Simulation summary

## ordered Mg0.5Zn0.5O (space group #115)
DFT (LDA) results
remark: doubtful: it includes the strain energy of another functional's geometry
formation energy per atom: -2.17 eV atom⁻¹

## Cs2VCl4Br2 (space group I4/mmm)
DFT (LDA) results
remark: doubtful: it includes the strain energy of another functional's geometry
formation energy per atom: -1.72 eV atom⁻¹

## Mg2Co3CuO6 (space group Pm)
DFT-PBEsol results
remark: not the ground state
formation energy per atom: -1.27 eV atom⁻¹

## ordered Mg0.25Zn0.75Se0.5Te0.25S0.25 (space group #8)
DFT-HSE06 results
formation energy per atom: -0.92 eV atom⁻¹